HSE06 (relaxed in HSE06) gives interstitial O in amorphous InGaZnO4 of low density (4.75 g/cm³) (at a site where it rests at charge 0 as a peroxide ion, with O bonded to Zn at 1.92 Å, In at 2.20 Å, and O bonded to In at 2.14 Å, In at 2.31 Å) (remark: a learned potential made the glass; not checked against measurements, and a related check on crystals missed; the RPA puts such levels lower in energy; one site in one model; includes a lasting rearrangement of the glass) an E_CBM - E(0/−2) of 0.85 eV.